## KTlBr₄ (Pnna)
a calculation of effective masses (r2SCAN on HSE06's structure, without spin-orbit coupling) results
energy separation to the next band at the valence band maximum: 0.02 eV

## Zn₄Te₃Se (P4̄3m)
a calculation of effective masses (r2SCAN on HSE06's structure, without spin-orbit coupling) results
energy separation to the next band at the valence band maximum: 0.00 eV

## xenotime YPO₄ (I4₁/amd)
a calculation of effective masses (r2SCAN on HSE06's structure, without spin-orbit coupling) results
energy separation to the next band at the valence band maximum: 0.49 eV

## AlSe (R3̄m)
a calculation of effective masses (r2SCAN on HSE06+D3's structure, without spin-orbit coupling) results
energy separation to the next band at the valence band maximum: 1.61 eV

## cubic BAs
a calculation of effective masses (r2SCAN on HSE06's structure, without spin-orbit coupling) results
energy separation to the next band at the valence band maximum: 0.00 eV

## defect chalcopyrite ZnGa₂S₄
a calculation of effective masses (r2SCAN on HSE06's structure, without spin-orbit coupling) results
energy separation to the next band at the valence band maximum: 0.01 eV

## MgBe₂P₂ (P3̄m1)
r2SCAN+rVV10 results
energy separation to the next band at the valence band maximum: 0.00 eV
smallest separation ΔE_min to the next band for near-edge hole states: 0.00 eV
splitting between the spin-up and spin-down valence band maxima: 0.00 eV

## zinc-blende SiC
a calculation of effective masses (r2SCAN on HSE06's structure, without spin-orbit coupling) results
energy separation to the next band at the valence band maximum: 0.00 eV

## Sr₃Nb₂O₈ (R3̄m)
a calculation of effective masses (r2SCAN on HSE06's structure, without spin-orbit coupling) results
energy separation to the next band at the valence band maximum: 0.22 eV

## zircon-type LuVO₄
a calculation of effective masses (r2SCAN on HSE06's structure, without spin-orbit coupling) results
energy separation to the next band at the valence band maximum: 0.26 eV

## BiScO₄ (P2/c)
a calculation of effective masses (r2SCAN on HSE06's structure, without spin-orbit coupling) results
energy separation to the next band at the valence band maximum: 0.22 eV

## Bi6ZrO12 (P1)
a calculation of effective masses (r2SCAN on HSE06's structure, without spin-orbit coupling) results
energy separation to the next band at the valence band maximum: 0.35 eV

## GaAlN₂ (Pmc2₁)
a calculation of effective masses (r2SCAN on HSE06's structure, without spin-orbit coupling) results
energy separation to the next band at the valence band maximum: 0.02 eV

## Hf₃SnO₈ (P1)
a calculation of effective masses (r2SCAN on HSE06's structure, without spin-orbit coupling) results
energy separation to the next band at the valence band maximum: 0.33 eV

## GaS (R3m)
a calculation of effective masses (r2SCAN on HSE06+D3's structure, without spin-orbit coupling) results
energy separation to the next band at the valence band maximum: 1.65 eV